DFT results

Compound; Symmetry; Theory; Result
Ru₂HfSb; P4/mmm; r2SCAN; worst-axis ρ0λ 36.9 ×10⁻¹⁶ Ω m²
SrLa2MgIr; P4/mmm; r2SCAN; average volume per atom 34.1 Å³/atom
Sr₂Rh; Pnma; r2SCAN; average volume per atom 30.1 Å³/atom
C₁₇H₁₃ClO₂; P2₁; r2SCAN+rVV10; "zz component of the Cl electric-field-gradient tensor in its principal axis system 34.1 ×10²¹ V/m²; ηQ(Cl) 0.09; absolute value of the nuclear quadrupole coupling constant of chlorine 67.5 MHz; highest NQR transition frequency for Cl 33.8 MHz"